Computed values

Crystal	Case	Method	Cu–Br distance (center to ligand) [Å]	Bromine–copper–bromine angle [°]
gaseous CuBr2	name: copper dibromide	ωB97X-D3(BJ)	2.190	180